With r2SCAN+rVV10, we obtain for HCl/hydroxylated m-ZrO<sub>2</sub>(001), bridging OH density 7.5 nm⁻² (coverage 0.93 × 10¹⁴ cm⁻², molecular state) (remark: at best metastable, as a reacted form is lower in r2SCAN+rVV10) a Bader net charge on the adsorbed molecule or its fragments of -0.03 e and an adsorption-induced vacuum level shift of 0.17 eV. With ωB97M-V//r2SCAN+rVV10, we obtain for the reaction [C5H13O2Si]* + Ru(chd)(CO)3 → [C5H13O2Si]Ru(chd)(CO)2* + CO (Ru(chd)(CO)3 = tricarbonyl(1,3-cyclohexadiene)ruthenium) at a full inhibitor layer of trimethoxy(propyl)silane (bound by Si(nPr)(OMe)3 + H* → SiC5H13O2* + CH4O; 2.8 per nm²), less one molecule per cell, on a-SiO<sub>2</sub> with a surface OH coverage of 4.1 per nm² (surface cell area 1.45 nm²) (remark: not checked against measurements; one patch of a glass that a learned potential made; the slab has a lower form) an energy of the adsorbed products relative to the separated reactants of 0.51 eV. Calculations on wurtzite AlN with Zn on 4.17% of the cation sites and V on 2.08% of the cation sites (stress-free, one quasi-random Al45Zn2VN48 cell, lowest unconstrained path found for polarization reversal in 48 formula units) with r2SCAN+rVV10 (remark: not checked against measurements) yield a ferroelectric switching barrier of 90.7 meV per formula unit. With CCSD(T)//PBE0-D3(BJ), we obtain for the gas-phase reaction SnCl3(OEt) → SnHCl3 + MeCHO (remark: not checked against measurements) a ΔH<sub>rxn</sub> at 298 K of 85.1 kJ/mol. With r2SCAN+rVV10, we obtain for iPrOH adsorbed on Ge(100)-(2×1), with one H on each dimer atom (coverage 0.78 × 10¹⁴ cm⁻², molecular state) a Bader net charge on the adsorbed molecule or its fragments of -0.03 e and an adsorption-induced vacuum level shift of -0.31 eV. Calculations on interstitial Ta in β-MoSi2 [P6222] with r2SCAN with HSE06 band edges (remark: an unsure finite-size correction; a lower state may be missing; the guest may have taken a host atom's site; this method missed its lab check on levels) yield an E<sub>ZPL</sub> (hole capture, initial charge -1) of 0.30 eV. With rev-vdW-DF2, we obtain for the reaction Ta((CH3)3CN)(N(CH3)2)N* → Ta((CH3)3CN)(N(CH3)2)* + N* on N-terminated ε-TaN(10-11) a length of the breaking Ta-N bond in the transition state of 3.05 Å, a rigid-slab imaginary frequency at the first-order saddle point, given as a positive number of 104 cm⁻¹, a net charge on the adsorbate at the saddle point (Bader partitioning) of -0.77 e and a ZPE difference between transition state and initial state of 0.00 eV. With r2SCAN+rVV10, we obtain for SiH3(NMe2) adsorbed on fluorinated monoclinic HfO2(001), with 7.6 bridging F per nm² (coverage 0.95 per nm², intact) (remark: one of several forms of this termination; the surface is metastable, as it has a lower form; at best metastable, as a reacted form is lower in r2SCAN+rVV10) a Bader net charge on the adsorbed molecule or its fragments of 0.12 e and an adsorption-induced vacuum level shift of -0.62 eV. Calculations on the point defect Si<sub>i</sub> in beta-N<sub>4</sub>Si<sub>3</sub> (total magnetic moment 1 μB for q = +1 and 0 μB for q = 0) with DD-r2SCAN (remark: the spin is unsure; such barriers missed their lab check, and real ones can be far lower) yield a Marcus barrier height for electron trapping at the defect with charge +1 of 0.79 eV. With RPBE//r2SCAN+rVV10, we obtain for the reaction Cu* + TiCl4(g) → [1 Ti in Cu's place, with 2 Cl adsorbed]* + CuCl2(g) at a top Cu atom (originally bonded to 3 O) on adsorbate-free CuO(111) (1.39 nm² supercell) (remark: not checked against measurements; another spin state is close in energy; its electronic state is in doubt; r2SCAN+rVV10 distorts this crystal's cell) a ΔE<sub>conv</sub> of -0.21 eV. Calculations on antipolar orthorhombic (Pbca) ZrO2 with Sc on 6.25% of the cation sites and compensating vacancies on 1.56% of the O sites (stress-free, one quasi-random Zr30Sc2O63 cell) with PBEsol (remark: not checked against measurements) yield an energy referenced to the polar Pca21 structure of -7.8 meV per formula unit. With LDA, we obtain for a 4-layer stack of BN in Ab Bc Cb Bc stacking (stacking listed bottom to top, anions in uppercase) (remark: not checked against measurements) an interlayer distance between the facing atomic planes of layers 1 and 2 from the bottom of 3.228 Å, an interlayer distance between the facing atomic planes of layers 2 and 3 from the bottom of 3.253 Å and an interlayer distance between the facing atomic planes of layers 3 and 4 from the bottom of 3.247 Å.